DFT results

crystal, symmetry, system, functional, cell volume per atom [Å^3/atom]
TiTeHBr, R3m, -, r²SCAN+D3(BJ), 18.7
MgHfSiO5, C2/c, -, DFT (LDA), 12.4
Sc4Au3In, R-3m, -2% biaxial strain in the (10-10) plane, r²SCAN+SOC, 19.6
SnS2, Fd-3m, uniaxial strain ∥ [001]: -1.2%, CHGNet 0.3.0 (machine-learned potential), 24.8